Computed values

| Crystal | Symmetry | Case | Theory | Computed band gap [eV] |
|---|---|---|---|---|
| tetragonal intermetallic MgScAuPt | #99 | - | hybrid DFT (HSE06) | 0.00 |
| trigonal InAl3N3P | #156 | - | hybrid DFT (HSE06) | 0.00 |
| orthorhombic niobium zirconium titanium nitride (NbZr2TiN2) | #38 | keeping the HfZr2TiN2 lattice | hybrid DFT (HSE06) | 0.00 |
| In2LuAlSe2S4 | P1 | - | DD-PBE0 | 1.89 |
| rhombohedral intermetallic Ta2BeCo3 | #166 | keeping the Ta2BeNb3 lattice | hybrid DFT (HSE06) | 0.00 |
| orthorhombic Al3PAs2 | #25 | - | SCAN0 | 2.76 |
| orthorhombic calcium hafnium zirconium oxide (Ca3Hf2ZrO9) | #65 | - | SCAN | 4.10 |
| trigonal Mg4Zn2S3Se3 | #156 | keeping the Cd4Zn2S3Se3 lattice | DFT (PBEsol) | 1.73 |